{"compound": "wurtzite Al0.75Sc0.25N with Ca on 2.08% of the cation sites and Zr on 2.08% of the cation sites", "system": "stress-free, one quasi-random Al34Sc12ZrCaN48 cell, uniform polarization reversal through the layered hexagonal structure", "method": "HSE06 on r2SCAN+rVV10 geometries", "calculated bandgap energy (at the transition state) [eV]": 3.12}
{"compound": "rutile-phase TiO2", "system": "(110) film clamped to the lattice of SnO2, space group Ima2", "method": "HSE06 on r2SCAN+rVV10 geometries", "remark": "not checked against measurements", "calculated bandgap energy [eV]": 3.64}
{"compound": "polar orthorhombic (Pca21) Hf0.5Zr0.5O2 with Be on 3.12% of the cation sites and compensating vacancies on 1.56% of the O sites", "system": "(001) film, +2% biaxial strain, one Zr16Hf15BeO63 SQS", "method": "HSE06 on r2SCAN+rVV10 geometries", "remark": "not checked against measurements", "calculated bandgap energy (counting any defect levels) [eV]": 5.35}
{"compound": "sub-stoichiometric tetragonal ZrO2 (P42/nmc) with 3.12% uncompensated vacancies on O sites", "system": "lattice-matched to the (111) plane of the polar phase at +2% biaxial strain, in its own lowest-energy orientation, Zr32O62 supercell", "method": "PBEsol", "remark": "not checked against measurements; the tetragonal cell is distorted, and is tetragonal only on average; the atoms moved further after the cell was relaxed, which leaves some stress", "calculated bandgap energy (counting any defect levels) [eV]": 1.01}
{"compound": "Na+Al co-substituted ZnO in the zinc blende structure (cation site fractions: Na 16.7%, Al 16.7%)", "system": "fully relaxed Zn32Na8Al8O48 supercell, one special quasi-random structure", "method": "HSE06 on r2SCAN+rVV10 geometries", "remark": "this method missed its lab check", "calculated bandgap energy (counting any defect levels) [eV]": 2.63}
{"compound": "P42/nmc-phase ZrO2 whose cation sites are 3.12% Zn and whose O sites are 1.56% vacant, the vacancies compensating the dopant", "system": "0% biaxial strain relative to the polar phase's (001) plane, lowest-energy orientation for this phase, one Zr31ZnO63 SQS cell", "method": "HSE06 on r2SCAN+rVV10 geometries", "remark": "not checked against measurements", "calculated bandgap energy (counting any defect levels) [eV]": 5.54}
{"compound": "GaN (wurtzite), Ca content 8.33% and Zr content 8.33% of cation sites", "system": "(0001) film, +2% biaxial strain, one Ga40Ca4Zr4N48 SQS", "method": "r2SCAN", "remark": "the same calculation in HSE06 missed its lab check", "calculated bandgap energy (counting any defect levels) [eV]": 1.89}
{"compound": "monolayer H-MoTe2 on a polar monolayer of α-In2Se3", "system": "2×2 on √3×√3 cells, rotated by 30°, the polar layer strained to fit, the polar layer's dipole towards H-MoTe2, which lies on its fourfold side", "method": "HSE06 on r2SCAN+rVV10 geometries", "remark": "not checked against measurements", "calculated bandgap energy [eV]": 1.21}
{"compound": "polar orthorhombic (Pca21) Hf0.5Zr0.5O2 with Ti on 3.12% of the cation sites", "system": "stress-free, one quasi-random Zr16Hf15TiO64 cell, lowest unconstrained path found for polarization reversal in 32 formula units", "method": "HSE06 on r2SCAN+rVV10 geometries", "calculated bandgap energy (at the transition state) [eV]": 5.04}
{"compound": "the 180° domain wall on (100) in polar orthorhombic (Pca21) HfO2", "system": "with the tetragonal pattern kept and the polar layers shifted by half a cell, strained across the polar axis by -3% along a and 0% along b", "method": "r2SCAN+rVV10", "remark": "not checked against measurements", "calculated bandgap energy (of a single domain, on the supercell's k-mesh) [eV]": 4.92, "calculated bandgap energy (with the walls, on the supercell's k-mesh) [eV]": 4.82, "VBM position relative to the single-domain VBM [eV]": 0.07, "E_c − E_c(single domain) [eV]": -0.03}
{"compound": "Mg-substituted rutile TiO2 (8-f.u. supercell, 1 Mg_Ti, 1 oxygen vacancy)", "system": "lowest-energy arrangement considered, (110) film with in-plane lattice parameters fixed to those of RuO2, SG P1", "method": "HSE06 on r2SCAN+rVV10 geometries", "remark": "not checked against measurements; for one orientation of the dopants", "calculated bandgap energy [eV]": 3.72}
{"compound": "Pca21-phase HfO2 doped with 6.25% Al and 3.12% Ti (cation-site basis) and containing 1.56% compensating O vacancies (O-site basis)", "system": "all stresses relaxed to zero, one SQS model Hf29Al2TiO63, homogeneous (not domain-wall) switching with polar and spacer layers swapped", "method": "HSE06 on r2SCAN+rVV10 geometries", "calculated bandgap energy (at the transition state) [eV]": 5.12}
{"compound": "polar Pca2₁ ZrO2 with cation-site Nb and anion-site N fractions of 12.5% and 6.25% respectively", "system": "fully relaxed Zr28Nb4O60N4 supercell, one special quasi-random structure", "method": "r2SCAN+rVV10", "remark": "not checked against measurements", "calculated bandgap energy (counting any defect levels) [eV]": 3.03}
{"compound": "polar orthorhombic (Pca21) ZrO2 with Si on 3.12% of the cation sites and uncompensated vacancies on 1.56% of the O sites", "system": "stress-free, one quasi-random Zr31SiO63 cell, uniform polarization reversal through the tetragonal structure", "method": "HSE06 on r2SCAN+rVV10 geometries", "calculated bandgap energy (at the transition state) [eV]": 2.14}
{"compound": "gallium- and tantalum-doped TiO2 anatase (2 Ga and 2 Ta in place of titanium in 8 formula units)", "system": "energetically most favorable arrangement found, stress-free cell (C2/m)", "method": "LDA", "remark": "not checked against measurements", "calculated bandgap energy [eV]": 2.34}
{"compound": "Y/Mo co-substituted Pca2₁ ZrO2 (Y on 12.5% of cation sites, Mo on 6.25% of cation sites)", "system": "fully relaxed Zr26Y4Mo2O64 supercell, one special quasi-random structure", "method": "HSE06", "remark": "not checked against measurements", "calculated bandgap energy (counting any defect levels) [eV]": 3.40}
{"compound": "ZrO2:La,Si (P21/c monoclinic), La on 12.5% and Si on 6.25% of cation sites, compensating vacancies on 3.12% of O sites", "system": "fully relaxed Zr26La4Si2O62 supercell, one special quasi-random structure", "method": "r2SCAN+rVV10", "remark": "not checked against measurements", "calculated bandgap energy (counting any defect levels) [eV]": 4.04}
{"compound": "monoclinic (P21/c) HfO2 with Ce on 12.5% of the cation sites, with the dopants clustered on neighbouring sites", "system": "stress-free, Hf28Ce4O64 cell", "method": "HSE06", "remark": "not checked against measurements", "calculated bandgap energy (counting any defect levels) [eV]": 4.08}
{"compound": "tetragonal (P42/nmc) HfO2 with Y on 12.5% of the cation sites, Si on 6.25% of the cation sites and compensating vacancies on 3.12% of the O sites", "system": "stress-free, one quasi-random Hf26Y4Si2O62 cell", "method": "HSE06", "remark": "not checked against measurements; the tetragonal cell is distorted, and is tetragonal only on average", "calculated bandgap energy (counting any defect levels) [eV]": 6.04}
{"compound": "perovskite SrTiO3", "system": "(001) film clamped to the lattice of SrNbO3, space group Ima2", "method": "DD-PBE0 on r2SCAN+rVV10 geometries", "remark": "not checked against measurements", "calculated bandgap energy [eV]": 4.05}
{"compound": "a stack of MoS2, WS2 and MoS2 (bottom to top) in AbA BcB CaC stacking", "system": "sites lettered from the bottom, anions in capitals, strained to a common lattice", "method": "rev-vdW-DF2", "remark": "not checked against measurements", "calculated bandgap energy [eV]": 1.02}
{"compound": "In/Nb co-substituted Pca2₁ HfO2 (In on 3.12% of cation sites, Nb on 3.12% of cation sites)", "system": "all stresses relaxed to zero, one SQS model Hf30InNbO64, homogeneous (not domain-wall) switching with polar and spacer layers swapped", "method": "HSE06 on r2SCAN+rVV10 geometries", "calculated bandgap energy (at the transition state) [eV]": 5.10}
{"compound": "Ga0.75Sc0.25N (wurtzite), La content 4.17% of cation sites", "system": "fully relaxed Ga34Sc12La2N48 supercell, one special quasi-random structure", "method": "HSE06 on r2SCAN+rVV10 geometries", "remark": "this method missed its lab check", "calculated bandgap energy (counting any defect levels) [eV]": 3.39}
{"compound": "non-polar Pbcn phase of Hf0.5Zr0.5O2 with 6.25% of the cations replaced by Al and 6.25% by Ta", "system": "fully relaxed Hf14Zr14Al2Ta2O64 supercell, one special quasi-random structure", "method": "HSE06 on r2SCAN+rVV10 geometries", "remark": "not checked against measurements", "calculated bandgap energy (counting any defect levels) [eV]": 5.69}